PBE+D3(BJ) run on orthorhombic Br1 Cl1 Se1 V1 [Imm2], fixed VSClBr cell finished: ⟨dNN⟩ = 2.360 angstrom, average of the 2 shortest interatomic distances from the Se site = 2.233 angstrom
PBEsol run on orthorhombic Al2 B2 Mo1 [Imm2], fixed CrAl2B2 cell finished: ⟨dNN⟩ = 1.993 angstrom, average of the 4 shortest interatomic distances from the Mo site = 2.188 angstrom